Simulation summary

[DFT-HSE06] bixbyite In2O3 in Ia-3, interstitial F, in its lowest form at each charge (remark: the same atoms are lower as another defect; the supercell may bias an open shell's anisotropy; not checked against measurements): (+1/0) charge transition level above the VBM at -1.5% hydrostatic volume change = 0.240 eV, (+1/0) charge transition level above the VBM at +1.5% hydrostatic volume change = 0.286 eV, (+1/0) transition level above the valence band maximum under -2% biaxial (001) in-plane strain, for the lowest-energy orientation = 0.297 eV, (+1/0) transition level above the valence band maximum under +2% biaxial (001) in-plane strain, for the lowest-energy orientation = 0.363 eV, ε(+1/0) − E_VBM for the lowest-energy orientation under [110] uniaxial stress at -1% strain = 0.268 eV, ε(+1/0) − E_VBM for the lowest-energy orientation under [110] uniaxial stress at +1% strain = 0.261 eV
[DFT-HSE06] hexagonal gallium(III) nitride, Si substitutional on N, ground-state structure at each charge state q (remark: not checked against measurements): (0/-1) charge transition level above the VBM at -1.5% hydrostatic volume change = 1.832 eV, (0/-1) charge transition level above the VBM at +1.5% hydrostatic volume change = 1.781 eV, ε(0/-1) − E_VBM at -2% biaxial (001) strain = 1.890 eV, ε(0/-1) − E_VBM at +2% biaxial (001) strain = 1.742 eV, ε(0/-1) − E_VBM for the lowest-energy orientation under [100] uniaxial stress at -1% strain = 1.836 eV, ε(0/-1) − E_VBM for the lowest-energy orientation under [100] uniaxial stress at +1% strain = 1.799 eV
[DFT-HSE06] α-quartz SiO2 in P3221, P on Si's site, in its lowest form at each charge (remark: not checked against measurements): (+1/-1) charge transition level above the VBM at -1.5% hydrostatic volume change = 5.904 eV, (+1/-1) charge transition level above the VBM at +1.5% hydrostatic volume change = 5.837 eV, ε(+1/-1) − E_VBM at -2% biaxial (001) strain = 5.995 eV, ε(+1/-1) − E_VBM at +2% biaxial (001) strain = 5.711 eV, ε(+1/-1) − E_VBM for the lowest-energy orientation under [100] uniaxial stress at -1% strain = 5.902 eV, ε(+1/-1) − E_VBM for the lowest-energy orientation under [100] uniaxial stress at +1% strain = 5.823 eV
[DFT-HSE06] 3C-silicon carbide, defect pair of a N substitutional on C and an interstitial H atom, ground-state structure at each charge state q (remark: the pair may not be bound; not checked against measurements): (+2/0) charge transition level above the VBM at -1.5% hydrostatic volume change = 1.191 eV, (+2/0) charge transition level above the VBM at +1.5% hydrostatic volume change = 1.191 eV, (+2/0) transition level above the valence band maximum under -2% biaxial (001) in-plane strain, for the lowest-energy orientation = 1.119 eV, (+2/0) transition level above the valence band maximum under +2% biaxial (001) in-plane strain, for the lowest-energy orientation = 1.071 eV, ε(+2/0) − E_VBM for the lowest-energy orientation under [110] uniaxial stress at -1% strain = 1.125 eV, ε(+2/0) − E_VBM for the lowest-energy orientation under [110] uniaxial stress at +1% strain = 1.162 eV
[DFT-HSE06] fluorite calcium fluoride, defect pair of an interstitial H atom and an interstitial H atom, ground-state structure at each charge state q (remark: the pair may not be bound; not checked against measurements): (+2/0) charge transition level above the VBM at -1.5% hydrostatic volume change = 3.959 eV, (+2/0) charge transition level above the VBM at +1.5% hydrostatic volume change = 4.064 eV, (+2/0) transition level above the valence band maximum under -2% biaxial (001) in-plane strain, for the lowest-energy orientation = 3.880 eV, (+2/0) transition level above the valence band maximum under +2% biaxial (001) in-plane strain, for the lowest-energy orientation = 4.052 eV, ε(+2/0) − E_VBM for the lowest-energy orientation under [110] uniaxial stress at -1% strain = 4.018 eV, ε(+2/0) − E_VBM for the lowest-energy orientation under [110] uniaxial stress at +1% strain = 4.050 eV
[DFT-HSE06] carbon in Fd-3m, substitutional Na dopant, ground-state structure at each charge state q (remark: the spin is unsure): (0/-1) charge transition level above the VBM at -1.5% hydrostatic volume change = 3.323 eV, (0/-1) charge transition level above the VBM at +1.5% hydrostatic volume change = 3.303 eV, (0/-1) transition level above the valence band maximum under -2% biaxial (001) in-plane strain, for the lowest-energy orientation = 3.142 eV, (0/-1) transition level above the valence band maximum under +2% biaxial (001) in-plane strain, for the lowest-energy orientation = 2.979 eV, ε(0/-1) − E_VBM for the lowest-energy orientation under [110] uniaxial stress at -1% strain = 3.266 eV, ε(0/-1) − E_VBM for the lowest-energy orientation under [110] uniaxial stress at +1% strain = 3.239 eV
[DFT-HSE06] diamond cubic Si in Fd-3m, B on Si's site next to In on Si's site, in its lowest form at each charge (remark: the pair may not be bound): (-1/-2) charge transition level above the VBM at -1.5% hydrostatic volume change = 0.617 eV, (-1/-2) charge transition level above the VBM at +1.5% hydrostatic volume change = 0.637 eV, (-1/-2) transition level above the valence band maximum under -2% biaxial (001) in-plane strain, for the lowest-energy orientation = 0.545 eV, (-1/-2) transition level above the valence band maximum under +2% biaxial (001) in-plane strain, for the lowest-energy orientation = 0.498 eV, ε(-1/-2) − E_VBM for the lowest-energy orientation under [110] uniaxial stress at -1% strain = 0.565 eV, ε(-1/-2) − E_VBM for the lowest-energy orientation under [110] uniaxial stress at +1% strain = 0.600 eV
[DFT-HSE06] monoclinic zirconium dioxide, Ta substitutional on Zr, ground-state structure at each charge state q (remark: the supercell may bias an open shell's anisotropy; not checked against measurements): (+1/0) charge transition level above the VBM at -1.5% hydrostatic volume change = 4.659 eV, (+1/0) charge transition level above the VBM at +1.5% hydrostatic volume change = 4.597 eV, ε(+1/0) − E_VBM at -2% biaxial (001) strain = 4.767 eV, ε(+1/0) − E_VBM at +2% biaxial (001) strain = 4.524 eV, Fermi level above E_V at which the stable charge state changes between +1 and 0, at -1% strain under uniaxial stress along [100] = 4.662 eV, Fermi level above E_V at which the stable charge state changes between +1 and 0, at +1% strain under uniaxial stress along [100] = 4.571 eV
[DFT-HSE06] β-Si3N4 in P63/m, C on Si's site, in its lowest form at each charge (remark: not checked against measurements): (0/-2) charge transition level above the VBM at -1.5% hydrostatic volume change = 4.386 eV, (0/-2) charge transition level above the VBM at +1.5% hydrostatic volume change = 4.157 eV, ε(0/-2) − E_VBM at -2% biaxial (001) strain = 4.425 eV, ε(0/-2) − E_VBM at +2% biaxial (001) strain = 4.090 eV, ε(0/-2) − E_VBM for the lowest-energy orientation under [100] uniaxial stress at -1% strain = 4.280 eV, ε(0/-2) − E_VBM for the lowest-energy orientation under [100] uniaxial stress at +1% strain = 4.238 eV
[DFT-HSE06] baddeleyite-type hafnia, Cd substitutional on Hf, ground-state structure at each charge state q (remark: not checked against measurements): (0/-2) charge transition level above the VBM at -1.5% hydrostatic volume change = 1.315 eV, (0/-2) charge transition level above the VBM at +1.5% hydrostatic volume change = 1.297 eV, ε(0/-2) − E_VBM at -2% biaxial (001) strain = 1.361 eV, ε(0/-2) − E_VBM at +2% biaxial (001) strain = 1.303 eV, Fermi level above E_V at which the stable charge state changes between 0 and -2, at -1% strain under uniaxial stress along [100] = 1.321 eV, Fermi level above E_V at which the stable charge state changes between 0 and -2, at +1% strain under uniaxial stress along [100] = 1.284 eV
[DFT-HSE06] IGZO in P2/m, defect pair of a Li substitutional on Zn and a W substitutional on In, cation-ordered phase, lowest-total-energy configuration at each defect charge (remark: the supercell may bias an open shell's anisotropy; not checked against measurements): (+1/0) charge transition level above the VBM at -1.5% hydrostatic volume change = 2.968 eV, ε(+1/0) − E_VBM at -2% biaxial (001) strain = 3.168 eV, Fermi level above E_V at which the stable charge state changes between +1 and 0, at -1% strain under uniaxial stress along [100] = 3.040 eV, Fermi level above E_V at which the stable charge state changes between +1 and 0, at +1% strain under uniaxial stress along [100] = 2.980 eV
[DFT-HSE06] β-Ga2O3 in C2/m, Hg on Ga's site, in its lowest form at each charge (remark: the supercell may bias an open shell's anisotropy; not checked against measurements): (0/-1) charge transition level above the VBM at -1.5% hydrostatic volume change = 1.662 eV, (0/-1) charge transition level above the VBM at +1.5% hydrostatic volume change = 1.572 eV, ε(0/-1) − E_VBM at -2% biaxial (001) strain = 1.725 eV, ε(0/-1) − E_VBM at +2% biaxial (001) strain = 1.398 eV, Fermi level above E_V at which the stable charge state changes between 0 and -1, at -1% strain under uniaxial stress along [100] = 1.651 eV, Fermi level above E_V at which the stable charge state changes between 0 and -1, at +1% strain under uniaxial stress along [100] = 1.581 eV
[DFT-HSE06] zinc-blende ZnS in F-43m, interstitial H, in its lowest form at each charge (remark: not checked against measurements): (+1/-1) charge transition level above the VBM at -1.5% hydrostatic volume change = 2.218 eV, (+1/-1) charge transition level above the VBM at +1.5% hydrostatic volume change = 2.292 eV, (+1/-1) transition level above the valence band maximum under +2% biaxial (001) in-plane strain, for the lowest-energy orientation = 2.209 eV, ε(+1/-1) − E_VBM for the lowest-energy orientation under [110] uniaxial stress at -1% strain = 2.202 eV, ε(+1/-1) − E_VBM for the lowest-energy orientation under [110] uniaxial stress at +1% strain = 2.243 eV
[DFT-HSE06] HfZrO4 in Pc, interstitial O next to interstitial O, an ordered alloy, in its lowest form at each charge (remark: not checked against measurements): (+2/0) charge transition level above the VBM at -1.5% hydrostatic volume change = 1.038 eV, (+2/0) charge transition level above the VBM at +1.5% hydrostatic volume change = 1.143 eV, ε(+2/0) − E_VBM at -2% biaxial (001) strain = 0.911 eV, ε(+2/0) − E_VBM at +2% biaxial (001) strain = 1.274 eV, Fermi level above E_V at which the stable charge state changes between +2 and 0, at -1% strain under uniaxial stress along [100] = 1.053 eV, Fermi level above E_V at which the stable charge state changes between +2 and 0, at +1% strain under uniaxial stress along [100] = 1.125 eV
[DFT-HSE06] w-aluminum nitride, C substitutional on Al, ground-state structure at each charge state q (remark: a charge isn't stable at this strain; not checked against measurements): (+1/0) charge transition level above the VBM at -1.5% hydrostatic volume change = 4.053 eV, ε(+1/0) − E_VBM at -2% biaxial (001) strain = 4.469 eV
[DFT-HSE06] CuAu-I ordered InGaAs2 in P-4m2, vacancy of As next to a vacancy of Ga, an ordered alloy, in its lowest form at each charge (remark: not checked against measurements): (0/-2) charge transition level above the VBM at -1.5% hydrostatic volume change = 0.355 eV, ε(0/-2) − E_VBM at -2% biaxial (001) strain = 0.200 eV, defect level E(0/-2) − E_v in the most stable orientation, uniaxially stressed to -1% strain along [100] in the tetragonal setting = 0.327 eV, defect level E(0/-2) − E_v in the most stable orientation, uniaxially stressed to +1% strain along [100] in the tetragonal setting = 0.447 eV